Calculated properties

Within PET-OMat-S (machine-learned potential), Ag4AuNiSn2 (P-4m2) is found to have a ΔHf of -0.01 eV atom⁻¹.
Within r2SCAN+rVV10, wurtzite germanium carbide (remark: doubtful: it includes the strain energy of another functional's geometry) is found to have a ΔHf of 0.33 eV atom⁻¹.